DFT results

compound & symmetry & case & method & result \\
\hline
CoSnNb₂O₈ & C2/m & - & r2SCAN+U, with HSE06's ε∞ & static dielectric constant 56 \\
W₂Tc₃Al & P4/mmm & - & r2SCAN & volume 15 Å³ per atom \\
PtHgZn & I4mm & - & r2SCAN+rVV10, from the Fermi surface & mean plasma frequency 6.82 eV \\
ordered Ta₁.₂₅Nb₀.₇₅O₃ & P1 & - & HSE06 & calculated band gap 1.0 eV \\
Rb6PdGe4Cl24 & Cm & (001) surface & r2SCAN+rVV10 & surface energy 0.1 J/m² \\
TiMoC₂(10-1) & P2₁/c & - & r2SCAN & work function 4.0 eV \\
Ba₃CeTe₇ & Imm2 & temperature: 600, bands: hse06, carriers: holes, doping: 19 & AMSET without the carriers' screening of phonons (r2SCAN's bands fitted to HSE06's, with spin-orbit coupling) & mobility of holes at 600 K by AMSET 1 cm²/(V s); mobility of holes at 600 K by AMSET along the second-best axis 1 cm²/(V s); share of polar phonons in the pure crystal's scattering of holes at 600 K 94 %; rate at which polar phonons scatter holes in the pure crystal at 600 K 349.6 per ps; mobility with 10¹⁹ holes per cm³ at 600 K by AMSET 1 cm²/(V s); conductivity with 10¹⁹ holes per cm³ at 600 K by AMSET 2 S/cm \\
Ti₃GeO₈ & Cmmm & - & r2SCANh & net magnetic moment 0.0 μB per atom \\